Relaxed structures from a DFT study of these cases:
- an O vacancy with added NH near the interface of orthorhombic Hf0.5Zr0.5O2(100) on amorphous SiO2
- an O vacancy near the interface of orthorhombic Hf0.5Zr0.5O2(100) on amorphous SiO2

They can include metastable forms and reference structures, such as a clean host or a free molecule. Learned potentials proposed many of the starting structures, and made any amorphous part.

A periodic cell (HHf25NO173Si37Zr25, charge +4, net moment 2 μB), relaxed in HSE06:
262
Lattice="11.3069 0 0 0.0483 11.343 0 0 0 25.8547" pbc="T T T"
O 2.835 5.972 0.12
O 11.186 10.227 0.051
O 6.734 1.003 0.178
O 4.929 7.631 0.207
O 9.294 1.806 0.255
O 0.306 6.717 0.299
O 7.244 8.801 0.253
O 4.869 4.057 0.43
O 2.436 10.89 0.375
Zr 2.427 1.781 0.91
Zr 9.111 4.043 0.904
Hf 1.069 4.909 0.894
Hf 3.531 9.242 1.008
Zr 4.624 5.81 1.209
Zr 11.274 8.538 1.152
Zr 6.825 10.636 1.269
Hf 10.457 0.546 1.421
Hf 5.921 2.71 1.351
Hf 8.21 7.333 1.364
O 4.243 1.541 1.798
O 10.905 3.645 1.84
O 8.787 10.683 1.767
O 6.562 6.136 1.858
O 1.832 8.41 1.887
O 2.028 3.345 2.439
O 7.701 3.26 2.428
O 5.327 10.053 2.433
O 0.923 1.03 2.483
O 9.899 7.865 2.529
O 3.252 5.537 2.634
O 8.883 5.543 2.565
O 4.147 7.883 2.634
O 11.024 10.168 2.703
O 6.495 0.964 2.762
O 0.719 6.082 2.928
O 5.317 3.918 3.043
O 7.485 8.624 2.958
O 9.799 1.564 3.123
O 3.006 10.689 3.076
Zr 4.59 0.451 3.585
Zr 0.27 2.774 3.58
Zr 7.054 5.036 3.591
Zr 2.411 7.274 3.553
Zr 9.254 9.627 3.674
Hf 5.634 8.542 3.922
Hf 7.966 1.744 4.005
Hf 3.438 4.007 3.956
Hf 10.304 6.232 3.956
Hf 1.242 10.825 3.982
O 3.514 1.917 4.507
O 10.358 4.173 4.535
O 5.841 6.478 4.465
O 1.257 8.734 4.515
O 8.135 11.04 4.571
O 9.595 8.023 5.016
O 0.517 1.225 5.095
O 7.328 3.486 5.069
O 2.775 5.751 5.081
O 5.073 10.295 5.057
O 1.684 3.491 5.203
O 8.47 5.751 5.176
O 3.955 8.031 5.252
O 10.71 10.315 5.33
O 6.221 1.222 5.361
O 6.985 8.777 5.645
O 4.696 4.184 5.715
O 0.18 6.466 5.712
O 9.187 1.941 5.818
O 2.458 11.029 5.764
Zr 2.331 1.742 6.246
Zr 9.126 4.011 6.228
Zr 4.608 6.271 6.183
Zr 0.082 8.559 6.234
Zr 6.88 10.811 6.241
Hf 8.148 7.358 6.486
Hf 10.378 0.541 6.65
Hf 5.887 2.809 6.621
Hf 1.394 5.075 6.564
Hf 3.664 9.631 6.574
O 6.438 6.185 7.097
O 1.931 8.511 7.13
O 4.169 1.664 7.221
O 10.953 3.95 7.207
O 8.653 10.788 7.29
O 3.17 5.615 7.639
O 9.881 7.922 7.599
O 0.841 1.086 7.713
O 7.656 3.385 7.747
O 5.437 10.171 7.704
O 8.808 5.623 7.783
O 4.301 7.935 7.845
O 2.023 3.348 7.855
O 6.532 1.11 8.046
O 11.024 10.18 7.956
O 7.523 8.431 8.244
O 0.807 6.243 8.327
O 5.319 3.943 8.385
O 3.088 10.738 8.415
O 9.784 1.722 8.561
Zr 6.97 5.194 8.828
Zr 2.524 7.413 8.78
Zr 4.75 0.548 8.943
Zr 0.191 2.853 8.875
Zr 9.132 9.638 8.919
Hf 10.243 6.333 9.051
Hf 3.502 4.034 9.159
Hf 5.737 8.616 9.189
Hf 1.226 10.84 9.199
Hf 7.879 1.959 9.366
O 5.685 6.561 9.693
O 1.367 8.796 9.721
O 3.634 1.991 9.86
O 10.445 4.358 9.893
O 9.732 8.04 10.124
O 8.402 0.023 10.209
O 2.792 5.786 10.17
O 8.444 5.943 10.337
O 0.576 1.237 10.357
O 5.264 10.31 10.409
O 1.721 3.464 10.456
O 7.258 3.715 10.451
O 10.823 10.296 10.541
O 3.904 8.143 10.565
O 7.423 9.131 10.581
O 6.216 1.338 10.682
O 4.608 4.29 11.046
O 0.103 6.55 11.018
O 2.617 11.076 11.085
O 9.1 2.312 11.232
Hf 10.091 0.622 11.445
Zr 4.469 6.338 11.448
Zr 0.201 8.545 11.389
Zr 2.442 1.7 11.454
Zr 9.049 4.341 11.526
Hf 1.312 5.116 11.5
Hf 8.301 7.605 11.63
Zr 6.831 10.874 11.643
Hf 5.923 3.077 12.14
O 6.421 6.628 12.069
Hf 3.549 9.541 12.099
O 10.985 4.041 12.443
O 1.796 8.764 12.437
O 4.072 1.698 12.722
O 2.565 6.192 12.711
O 9.815 8.503 12.709
O 8.894 6.002 12.937
O 9.146 10.938 12.9
N 0.235 0.808 13.021
O 7.131 8.796 13.06
O 5.067 10.659 13.05
O 6.497 1.314 13.233
O 7.47 4.081 13.183
O 4.583 7.853 13.162
O 1.398 1.007 13.321
O 2.017 3.67 13.262
Si 6.155 7.573 13.424
O 4.773 3.984 13.607
Si 5.038 0.801 13.731
Si 9.721 9.707 13.836
Si 0.441 3.957 13.867
Si 7.887 5.413 14.115
O 0.602 5.514 14.28
Si 2.049 6.304 14.3
O 11.309 9.708 14.26
O 2.731 10.08 14.31
Si 3.376 3.922 14.36
O 6.723 6.516 14.526
O 11.136 2.848 14.764
O 1.78 7.721 14.922
Si 1.411 9.286 14.968
H 3.261 10.526 14.984
O 3.081 5.353 15.076
O 8.79 9.514 15.111
O 4.694 0.891 15.314
O 2.99 2.743 15.387
O 8.714 5.16 15.464
O 0.223 0.507 15.967
Si 11.027 2.012 16.15
Si 4.123 2.083 16.346
O 9.463 1.94 16.484
O 5.146 3.32 16.546
O 9.547 7.471 16.488
O 1.345 9.663 16.534
Si 8.985 8.985 16.645
Si 9.379 5.891 16.789
O 10.767 5.129 17.105
Si 0.24 10.7 17.128
O 0.58 2.818 17.237
O 10.125 9.937 17.285
O 7.568 9.073 17.426
O 7.51 3.233 17.476
O 3.615 1.57 17.787
Si 8.738 2.309 17.885
Si 6.037 3.704 17.857
Si 11.119 3.92 18.15
O 8.553 5.71 18.13
O 6.041 5.268 18.27
O 0.524 0.126 18.498
O 8.261 0.958 18.59
O 9.805 3.175 18.747
Si 6.93 8.938 18.94
O 5.509 2.777 19.055
Si 7.305 5.903 19.114
O 5.316 9.005 19.167
Si 4.173 1.914 19.316
O 0.772 4.366 19.321
O 7.295 7.463 19.46
O 1.284 6.919 19.674
O 7.585 10.1 19.833
O 0.548 9.388 19.891
Si 8.387 0.112 19.96
Si 0.192 10.94 19.994
O 4.564 0.55 20.053
O 9.947 11.085 20.273
O 3.241 2.731 20.366
Si 1.202 5.471 20.384
O 7.477 5.079 20.48
Si 1.466 8.267 20.546
O 2.996 8.771 20.499
Si 4.598 8.8 20.628
O 2.658 5.168 20.974
O 0.923 0.396 21.137
O 7.901 1.054 21.148
O 5.088 4.347 21.248
Si 3.562 3.936 21.439
O 5.114 7.455 21.364
Si 4.626 0.191 21.643
O 0.169 5.528 21.63
O 5.045 9.976 21.648
Si 6.58 4.638 21.752
O 0.876 8.006 22.04
O 3.214 0.422 22.338
O 5.681 1.113 22.446
Si 7.18 1.701 22.401
O 7.212 3.304 22.374
Si 1.645 0.617 22.547
Si 0.37 6.649 22.782
O 6.478 5.812 22.861
Si 5.428 7.039 22.889
O 3.331 3.649 23.024
O 1.349 2.085 23.164
O 4.069 6.676 23.673
O 10.331 6.709 23.665
O 6.13 8.254 23.727
O 1.215 10.88 23.674
O 8.01 1.323 23.753
O 1.561 6.281 23.802
Si 2.48 2.804 24.103
Si 2.782 6.931 24.632
O 3.293 1.7 24.956
Si 10.159 6.382 25.245
O 2.623 8.45 25.178
Si 5.868 8.665 25.236
Si 7.911 1.829 25.253
Si 1.129 11.058 25.252
O 1.854 3.527 25.478
O 10.663 4.732 25.509
O 7.431 3.33 25.649
O 5.199 10.078 25.67
O 0.586 1.175 25.806
O 8.626 5.83 25.819
O 9.659 7.929 25.846

A periodic cell (HHf25NO173Si37Zr25, charge +3, net moment 1 μB), relaxed in HSE06:
262
Lattice="11.3069 0 0 0.0483 11.343 0 0 0 25.8547" pbc="T T T"
O 9.675 7.955 0.015
O 11.205 10.239 0.051
O 6.748 1.025 0.181
O 2.857 5.986 0.153
O 4.946 7.637 0.221
O 9.309 1.837 0.278
O 0.32 6.739 0.327
O 7.258 8.816 0.259
O 4.886 4.082 0.433
O 2.451 10.905 0.38
Zr 2.434 1.8 0.924
Zr 9.119 4.073 0.928
Hf 1.082 4.927 0.913
Hf 3.549 9.263 1.032
Zr 4.642 5.822 1.245
Zr 11.29 8.563 1.175
Zr 6.838 10.655 1.275
Hf 10.47 0.564 1.429
Hf 5.928 2.733 1.362
Hf 8.224 7.36 1.387
O 4.252 1.563 1.798
O 8.799 10.703 1.767
O 10.913 3.669 1.851
O 6.58 6.161 1.875
O 1.849 8.428 1.898
O 7.707 3.282 2.438
O 2.033 3.369 2.441
O 5.334 10.068 2.428
O 0.935 1.052 2.486
O 8.892 5.566 2.582
O 4.16 7.896 2.645
O 9.912 7.887 2.551
O 3.256 5.555 2.656
O 11.035 10.19 2.706
O 6.501 0.983 2.76
O 0.726 6.101 2.945
O 5.32 3.954 3.04
O 7.496 8.649 2.969
O 9.809 1.582 3.127
O 3.017 10.705 3.07
Zr 4.602 0.47 3.598
Zr 0.276 2.798 3.594
Zr 7.062 5.063 3.617
Zr 2.424 7.289 3.575
Zr 9.269 9.649 3.697
Hf 5.647 8.558 3.936
Hf 7.973 1.761 4.013
Hf 3.442 4.028 3.98
Hf 10.312 6.256 3.981
Hf 1.256 10.843 3.989
O 3.512 1.937 4.496
O 10.359 4.193 4.539
O 5.848 6.497 4.477
O 1.263 8.752 4.517
O 8.135 11.058 4.565
O 9.595 8.047 5.038
O 5.079 10.307 5.047
O 0.522 1.244 5.093
O 7.333 3.506 5.072
O 2.773 5.769 5.103
O 1.689 3.509 5.214
O 8.477 5.779 5.2
O 6.22 1.24 5.349
O 3.961 8.042 5.252
O 10.724 10.334 5.323
O 4.707 4.211 5.713
O 0.182 6.482 5.724
O 6.987 8.79 5.663
O 9.192 1.962 5.813
O 2.466 11.045 5.757
Zr 9.131 4.033 6.246
Zr 4.604 6.296 6.216
Zr 0.094 8.574 6.245
Zr 2.325 1.758 6.26
Zr 6.881 10.832 6.262
Hf 8.143 7.384 6.529
Hf 10.386 0.564 6.648
Hf 5.889 2.829 6.619
Hf 1.393 5.09 6.599
Hf 3.664 9.635 6.579
O 6.442 6.212 7.113
O 1.941 8.501 7.123
O 4.165 1.696 7.188
O 10.952 3.94 7.21
O 8.681 10.801 7.256
O 9.896 7.929 7.618
O 0.849 1.091 7.724
O 7.661 3.393 7.742
O 3.173 5.618 7.655
O 5.422 10.185 7.673
O 8.801 5.64 7.804
O 4.302 7.939 7.848
O 2.013 3.357 7.871
O 11.047 10.185 7.929
O 6.537 1.113 8.005
O 0.792 6.236 8.342
O 7.539 8.51 8.299
O 5.315 3.942 8.389
O 3.078 10.741 8.398
O 9.787 1.699 8.551
Zr 2.528 7.42 8.809
Zr 4.742 0.573 8.919
Zr 0.195 2.846 8.896
Zr 6.967 5.202 8.858
Zr 9.223 9.656 8.892
Hf 10.228 6.341 9.092
Hf 3.499 4.01 9.196
Hf 5.723 8.652 9.231
Hf 1.249 10.821 9.23
Hf 7.879 1.958 9.337
O 5.716 6.575 9.704
O 1.3 8.771 9.681
O 3.59 1.962 9.847
O 10.399 4.321 9.874
O 8.393 11.303 10.147
O 2.768 5.778 10.176
O 9.657 8.049 10.154
O 5.25 10.41 10.318
O 0.542 1.221 10.389
O 7.254 3.715 10.44
O 8.438 5.92 10.364
O 1.7 3.458 10.489
O 3.924 8.152 10.546
O 10.8 10.28 10.519
O 6.201 1.39 10.637
O 7.186 9.025 10.804
O 4.595 4.262 11.049
O 0.052 6.498 11.018
O 2.53 10.989 11.089
O 9.045 2.258 11.198
Hf 10.052 0.591 11.433
Zr 4.462 6.357 11.436
Zr 0.151 8.506 11.406
Zr 2.39 1.641 11.498
Zr 9.041 4.302 11.523
Hf 1.317 5.113 11.538
Zr 6.782 10.937 11.602
Hf 8.228 7.546 11.718
Hf 5.92 3.055 12.133
O 6.388 6.428 12.134
Hf 3.465 9.523 12.243
O 1.819 8.434 12.294
O 10.968 3.96 12.436
O 2.68 6.054 12.724
O 9.797 8.408 12.736
O 3.956 1.499 12.777
O 9.053 10.823 12.813
O 8.856 5.892 12.971
O 11.16 0.871 13.134
O 5.175 10.548 13.054
N 1.134 1.018 13.241
O 6.439 1.266 13.169
O 7.5 3.926 13.209
O 4.595 7.745 13.188
O 1.995 3.59 13.29
O 7.236 8.448 13.339
Si 6.129 7.33 13.53
O 4.735 3.815 13.628
Si 5.02 0.687 13.755
Si 9.732 9.67 13.798
Si 0.425 3.938 13.857
O 2.692 10.088 14.027
O 0.625 5.532 14.13
O 0.051 9.673 14.096
H 1.405 0.834 14.209
Si 7.877 5.259 14.15
Si 2.105 6.272 14.277
Si 3.34 3.821 14.384
O 6.6 6.195 14.606
Si 1.519 9.304 14.801
O 11.14 2.937 14.88
O 1.862 7.706 14.865
O 3.034 5.251 15.109
O 8.893 9.591 15.146
O 4.811 0.891 15.346
O 2.961 2.625 15.405
O 8.772 5.096 15.475
O 0.257 0.533 15.966
Si 11.01 2.014 16.206
Si 4.145 2.028 16.349
O 1.417 9.666 16.375
O 9.447 1.89 16.526
O 9.57 7.461 16.452
O 5.074 3.348 16.553
Si 9.072 8.997 16.65
Si 9.401 5.886 16.776
O 10.784 5.13 17.141
Si 0.36 10.663 17.071
O 0.534 2.776 17.347
O 10.247 9.903 17.305
O 7.472 3.268 17.394
O 7.665 9.094 17.458
O 3.664 1.529 17.808
Si 6.006 3.741 17.825
Si 8.669 2.334 17.876
O 8.549 5.733 18.108
Si 11.072 3.92 18.202
O 6.033 5.303 18.253
O 0.751 0.009 18.457
O 8.108 1.029 18.614
O 9.719 3.207 18.756
O 5.523 2.82 19.049
Si 6.999 8.959 18.959
Si 7.306 5.918 19.096
O 5.383 9.052 19.189
Si 4.213 1.918 19.32
O 0.703 4.364 19.391
O 7.315 7.471 19.475
O 1.282 6.925 19.706
Si 8.417 0.157 19.939
O 7.688 10.095 19.867
Si 0.269 10.952 19.945
O 0.489 9.373 19.999
O 4.643 0.578 20.08
O 10.028 11.265 20.066
O 3.26 2.724 20.364
Si 1.19 5.477 20.417
O 3.013 8.799 20.449
O 7.474 5.077 20.454
Si 1.489 8.274 20.575
Si 4.617 8.824 20.623
O 2.656 5.156 20.97
O 0.965 0.397 21.123
O 7.987 1.019 21.207
O 5.09 4.35 21.254
Si 3.566 3.93 21.44
O 5.106 7.472 21.369
Si 4.662 0.208 21.666
Si 6.589 4.642 21.735
O 0.18 5.546 21.679
O 5.043 9.985 21.669
O 0.98 7.996 22.094
O 3.245 0.463 22.343
O 7.235 3.307 22.347
Si 7.228 1.705 22.417
Si 1.669 0.632 22.542
O 5.733 1.105 22.475
O 6.492 5.822 22.84
Si 0.413 6.66 22.83
Si 5.436 7.046 22.891
O 3.337 3.651 23.025
O 1.354 2.097 23.16
O 4.085 6.674 23.684
O 10.366 6.755 23.695
O 6.141 8.254 23.736
O 1.242 10.897 23.673
O 8.054 1.361 23.776
O 1.585 6.258 23.854
Si 2.481 2.816 24.111
Si 2.811 6.936 24.662
O 3.293 1.712 24.96
O 2.648 8.459 25.188
Si 5.88 8.671 25.247
Si 7.929 1.859 25.276
Si 10.176 6.41 25.272
Si 1.147 11.073 25.255
O 1.859 3.545 25.483
O 10.674 4.758 25.524
O 7.443 3.358 25.663
O 5.212 10.088 25.669
O 0.597 1.189 25.807
O 8.639 5.858 25.834

A periodic cell (HHf25NO173Si37Zr25, charge +2), relaxed in HSE06:
262
Lattice="11.3069 0 0 0.0483 11.343 0 0 0 25.8547" pbc="T T T"
O 9.678 7.966 0.027
O 11.212 10.242 0.051
O 6.75 1.032 0.187
O 2.865 5.99 0.168
O 4.951 7.639 0.233
O 9.312 1.847 0.281
O 0.324 6.749 0.339
O 7.261 8.822 0.261
O 4.889 4.091 0.432
O 2.454 10.912 0.383
Zr 2.433 1.808 0.932
Zr 9.12 4.086 0.939
Hf 1.086 4.934 0.924
Hf 3.554 9.277 1.055
Zr 11.294 8.574 1.19
Zr 4.649 5.824 1.266
Zr 6.842 10.661 1.286
Hf 10.473 0.573 1.435
Hf 5.927 2.743 1.371
Hf 8.226 7.371 1.399
O 4.253 1.571 1.797
O 10.914 3.675 1.85
O 8.804 10.712 1.766
O 6.587 6.17 1.879
O 1.853 8.435 1.902
O 7.709 3.29 2.441
O 2.033 3.38 2.436
O 5.334 10.073 2.431
O 0.94 1.061 2.484
O 8.894 5.577 2.584
O 9.915 7.897 2.56
O 3.252 5.563 2.664
O 4.159 7.904 2.658
O 11.037 10.202 2.711
O 6.499 0.991 2.761
O 0.727 6.108 2.947
O 5.319 3.974 3.033
O 7.496 8.664 2.969
O 9.811 1.59 3.125
O 3.02 10.711 3.067
Zr 4.605 0.477 3.611
Zr 0.277 2.807 3.602
Zr 7.066 5.074 3.631
Zr 2.425 7.296 3.591
Zr 9.274 9.658 3.714
Hf 7.974 1.769 4.021
Hf 3.442 4.039 3.992
Hf 10.314 6.265 3.992
Hf 5.65 8.566 3.951
Hf 1.26 10.85 3.999
O 3.513 1.947 4.489
O 10.357 4.201 4.532
O 5.849 6.506 4.477
O 1.265 8.762 4.518
O 8.131 11.066 4.562
O 9.594 8.057 5.043
O 0.525 1.252 5.089
O 7.331 3.515 5.07
O 2.775 5.779 5.108
O 5.077 10.315 5.05
O 1.69 3.519 5.208
O 8.482 5.788 5.202
O 6.22 1.248 5.344
O 3.965 8.05 5.264
O 10.731 10.341 5.327
O 4.707 4.219 5.711
O 0.188 6.492 5.72
O 6.987 8.799 5.665
O 9.194 1.969 5.804
O 2.47 11.052 5.76
Zr 4.604 6.305 6.237
Zr 2.326 1.768 6.271
Zr 9.133 4.039 6.257
Zr 0.098 8.583 6.262
Zr 6.878 10.843 6.277
Hf 8.142 7.393 6.544
Hf 5.883 2.834 6.628
Hf 1.393 5.099 6.61
Hf 3.659 9.641 6.601
Hf 10.388 0.577 6.661
O 6.444 6.22 7.111
O 1.942 8.505 7.128
O 4.165 1.692 7.181
O 10.96 3.941 7.191
O 8.688 10.803 7.242
O 9.902 7.931 7.617
O 0.858 1.097 7.718
O 7.66 3.393 7.731
O 3.173 5.625 7.659
O 5.417 10.191 7.675
O 8.797 5.648 7.8
O 2.02 3.364 7.861
O 4.298 7.942 7.859
O 11.053 10.197 7.935
O 6.533 1.113 7.99
O 0.791 6.24 8.339
O 7.541 8.526 8.302
O 5.309 3.944 8.389
O 3.076 10.743 8.426
O 9.791 1.696 8.53
Zr 2.529 7.416 8.838
Zr 4.745 0.584 8.939
Zr 0.213 2.85 8.906
Zr 6.969 5.198 8.872
Zr 9.231 9.668 8.901
Hf 10.227 6.337 9.1
Hf 3.489 4.021 9.223
Hf 5.723 8.656 9.246
Hf 7.886 1.95 9.328
Hf 1.245 10.828 9.257
O 5.728 6.578 9.699
O 1.297 8.774 9.683
O 3.573 1.969 9.844
O 10.364 4.307 9.82
O 9.647 8.052 10.148
O 8.366 11.275 10.108
O 2.774 5.783 10.187
O 5.251 10.417 10.315
O 0.545 1.227 10.368
O 7.26 3.714 10.428
O 8.448 5.903 10.364
O 1.695 3.485 10.469
O 10.799 10.277 10.527
O 6.197 1.388 10.62
O 3.932 8.157 10.553
O 7.155 8.995 10.83
O 0.036 6.485 11.017
O 4.613 4.251 11.059
O 8.992 2.224 11.17
O 2.493 11.008 11.176
Zr 4.463 6.35 11.445
Zr 0.141 8.504 11.418
Hf 10.07 0.602 11.462
Zr 2.39 1.679 11.532
Zr 9.08 4.266 11.523
Hf 1.291 5.111 11.619
Zr 6.81 10.931 11.597
Hf 8.223 7.514 11.714
Hf 5.959 3.044 12.123
O 6.396 6.389 12.137
O 11 3.768 12.305
O 1.821 8.414 12.27
Hf 3.467 9.51 12.265
O 2.738 6.078 12.701
O 9.784 8.371 12.731
O 4.01 1.486 12.763
O 8.989 10.772 12.763
O 8.886 5.862 12.961
O 10.999 0.934 13.146
O 2.246 3.527 13.134
O 5.19 10.527 13.064
O 6.483 1.237 13.153
N 0.891 1.632 13.236
O 7.56 3.888 13.206
O 4.625 7.736 13.194
O 7.264 8.393 13.363
Si 6.146 7.287 13.538
Si 5.059 0.675 13.744
Si 0.559 3.415 13.658
O 4.863 3.803 13.667
O 0.726 5.248 13.823
Si 9.696 9.654 13.764
H 1.385 1.207 14.027
O 11.33 9.669 14.03
O 2.675 9.994 14.049
Si 7.918 5.228 14.147
Si 2.044 6.16 14.217
Si 3.428 3.813 14.342
O 6.622 6.143 14.603
O 1.67 7.585 14.801
Si 1.456 9.219 14.759
O 11.104 3.105 15.012
O 3.042 5.222 15.072
O 8.891 9.591 15.135
O 4.848 0.888 15.338
O 2.992 2.618 15.359
O 8.795 5.107 15.488
O 0.289 0.563 15.964
Si 11.013 2.039 16.22
Si 4.158 2.024 16.325
O 1.346 9.6 16.33
O 5.07 3.354 16.546
O 9.593 7.477 16.465
O 9.454 1.852 16.567
Si 9.076 9.009 16.641
Si 9.424 5.895 16.779
Si 0.362 10.665 17.033
O 10.798 5.151 17.191
O 10.226 9.947 17.295
O 0.518 2.747 17.42
O 7.472 3.278 17.377
O 7.667 9.095 17.454
O 3.674 1.53 17.788
Si 6.007 3.75 17.809
Si 8.66 2.342 17.884
O 8.546 5.755 18.099
Si 11.062 3.92 18.23
O 6.029 5.311 18.245
O 0.853 11.292 18.438
O 8.058 1.065 18.643
O 9.689 3.23 18.774
O 5.523 2.833 19.039
Si 7.006 8.966 18.956
Si 7.304 5.927 19.084
O 5.389 9.069 19.194
Si 4.215 1.927 19.299
O 0.685 4.357 19.434
O 7.305 7.477 19.479
O 1.279 6.927 19.723
Si 8.426 0.168 19.933
O 7.71 10.096 19.863
Si 0.281 10.949 19.921
O 0.462 9.367 20.037
O 10.046 11.307 19.998
O 4.643 0.588 20.068
O 3.261 2.73 20.349
O 7.471 5.084 20.443
Si 1.186 5.48 20.436
O 3.009 8.813 20.44
Si 1.487 8.28 20.587
Si 4.615 8.836 20.622
O 2.659 5.16 20.977
O 0.966 0.395 21.112
O 8.022 0.989 21.239
O 5.091 4.347 21.255
Si 3.566 3.928 21.435
O 5.096 7.486 21.377
Si 4.661 0.224 21.654
Si 6.591 4.645 21.725
O 0.187 5.556 21.705
O 5.038 10 21.667
O 1.007 7.999 22.115
O 3.244 0.482 22.332
O 7.248 3.309 22.325
Si 7.239 1.707 22.415
Si 1.666 0.638 22.533
O 5.738 1.118 22.458
O 6.493 5.827 22.828
Si 0.427 6.67 22.852
Si 5.435 7.05 22.895
O 3.334 3.643 23.019
O 1.347 2.102 23.153
O 4.091 6.67 23.693
O 10.376 6.776 23.709
O 6.139 8.255 23.744
O 1.249 10.905 23.672
O 8.049 1.374 23.785
O 1.595 6.261 23.875
Si 2.473 2.818 24.111
Si 2.822 6.942 24.68
O 3.284 1.713 24.957
O 2.662 8.466 25.196
Si 7.93 1.869 25.286
Si 10.18 6.423 25.285
Si 5.879 8.674 25.257
Si 1.153 11.08 25.257
O 1.858 3.553 25.481
O 10.676 4.771 25.53
O 7.444 3.369 25.668
O 5.214 10.092 25.675
O 0.598 1.195 25.805
O 8.642 5.87 25.839
